{"compound": "Na₂CaSc₂S₅", "space_group": "R3m", "method": "HSE06", "theoretical band-gap energy [eV]": 1.67}
{"compound": "W₂Ru₅SnB₂", "space_group": "P4/mbm", "method": "PBE", "compression modulus [GPa]": 276}
{"compound": "KScMo₂O₈", "space_group": "P-3m1", "method": "r2SCAN", "heat of formation [eV atom⁻¹]": -2.58}
{"compound": "CsVN₂", "space_group": "Cmce", "method": "HSE06", "theoretical min. direct gap [eV]": 2.11}